Q: What does PET-OMAD-S (machine-learned potential) give for tetragonal MgIn2Te4 (#87)?
A: The polycrystalline shear modulus in the Voigt-Reuss-Hill approximation is 9.28 GPa, the isotropic Young's modulus in the Voigt–Reuss–Hill (VRH) scheme is 23.43 GPa, the elastic stiffness coefficient c11 is 23.42 GPa, the elastic stiffness coefficient c12 is 8.29 GPa, the elastic stiffness coefficient c13 is 10.45 GPa and the elastic stiffness coefficient c33 is 53.04 GPa.

Task: estimate the HSE06 result for tetragonal Sr2MnSnO6 (#87).
Answer: total magnetic moment per atom 0.30 Bohr magnetons per atom

Task: estimate the HSE06 result for rhombohedral BaSiF6 (#166) (uniaxial strain ∥ [0001]: +3%).
Answer: computed E_g (direct) 9.863 eV, strain-induced change in total energy 3.339 meV per atom and uniaxial stress σ (positive in tension) 2.504 GPa

Task: estimate the r2SCAN+SOC result for orthorhombic AgCuSn (#38).
Answer: computed band-gap energy 0.00 eV

Q: What does r2SCAN+D3(BJ)-ATM give for monoclinic TiNbRu4Rh2Al4 (#12)?
A: The ΔE_f is -0.87 eV/atom.

Task: estimate the PET-OMat-S+D3(BJ) (machine-learned potential) result for Hg2Ge2P3Sb (C2) (on the lattice of Cd2Ge2P3Sb) (remark: without LO-TO splitting).
Answer: highest-frequency Γ mode without LO–TO splitting 369 cm-1

Q: What does r2SCAN give for palmierite-type Ba3V2O8 (remark: without LO-TO splitting)?
A: The highest-frequency Γ mode without LO–TO splitting is 872 cm-1.

Q: What does HSE06 give for hexagonal Zr2CdC (#194) (remark: doubtful: it includes the strain energy of another functional's geometry)?
A: The ΔE_f is -0.66 eV/atom.

Q: What does LDA give for tetragonal MgCdGe2P4 (#82)?
A: The harmonic average of the effective mass of holes over crystal directions is 0.249 m_0.

Task: estimate the HSE06 result for tetragonal Mo2GeSi3 (#129).
Answer: computed band-gap energy 0.00 eV

Task: estimate the MACE-MPA-0 (machine-learned potential) result for BaLaAuTe3 (Cmcm).
Answer: polycrystalline shear modulus in the Voigt-Reuss-Hill approximation 12.25 GPa, isotropic Young's modulus in the Voigt–Reuss–Hill (VRH) scheme 32.42 GPa, Poisson's ratio from the Hill-averaged bulk and shear moduli 0.323, polycrystalline P-wave velocity 2.618 km/s, polycrystalline shear wave velocity 1.339 km/s and θ_D^el 136.9 K

Q: What does r2SCAN give for tetragonal CoAlGe (#129)?
A: The total magnetic moment per atom is 0.19 Bohr magnetons per atom.

Task: estimate the PBEsol result for rhombohedral CsNa2CeCl6 (#146).
Answer: cell parameter a 7.272 Å, unit-cell edge length c 19.71 Å, calculated density 2.934 g cm⁻³ and average nearest-neighbour interatomic distance 2.813 Å

Task: estimate the rev-vdW-DF2 result for orthorhombic NbPd (#51).
Answer: mean atomic volume 16.3 A^3/atom

Q: What does revTPSS give for hexagonal IrRu3 (#194) (remark: doubtful: it includes the strain energy of another functional's geometry)?
A: The ΔE_f is -0.05 eV/atom.

Task: estimate the evGW0@r2SCAN result for Ga2BP3 (P3m1) (-2.4% uniaxial strain along [0001]).
Answer: computed E_g (direct) 1.764 eV

Q: What does r2SCAN give for tetragonal PtRh3 (#123) (in the PtAu3 lattice)?
A: The ρ(300 K) is 25.5 micro-ohm cm.

Task: estimate the LDA result for trigonal V2PtS4Se2 (#156) (in the Sn2PtS4Se2 lattice).
Answer: total magnetic moment per atom 0.25 Bohr magnetons per atom

Q: What does LDA give for trigonal Al2AsSb (#156)?
A: The computed band-gap energy is 0.36 eV.

Q: What does SOGGA11 give for rhombohedral Al4PAsSb2 (#160) ([1-100]–[11-20] shear strain: +3.6%)?
A: The strain-induced change in total energy is 2.816 meV per atom and the τ is 0.917 GPa.

Task: estimate the r2SCAN result for triclinic SiGeO4 (#1) (biaxial ε_∥ = +0.5%, (100) plane).
Answer: computed E_g (direct) 5.199 eV

Task: estimate the HSE06 result for tetragonal Mg2YCu2 (#139).
Answer: mean atomic volume 19.9 A^3/atom

Task: estimate the LDA result for trigonal Cd4SSeTe2 (#156) (remark: without LO-TO splitting).
Answer: highest-frequency Γ mode without LO–TO splitting 275 cm-1

Task: estimate the LDA result for rhombohedral Ag2CaPbCl6 (#146).
Answer: mean atomic volume 24.5 A^3/atom